Calculated properties

h-BN (P63/mmc), B on N's site next to interstitial H, at the measured lattice, charge 0, spin 1/2, about Cs symmetry, nucleus: B with 3 N at 1.44 to 1.45 Å, 3.96 Å from the atom with the most spin, mean of 2 alike by HSE06 -> boron-11 quadrupole coupling constant (QCC) 3.68 MHz, EFG asymmetry parameter η 0.05, net spin within the atom's Voronoi cell 0.008 electrons, PAW-sphere s spin population of the atom 0.002 electrons, site-projected net spin of p character (PAW sphere) 0.006 electrons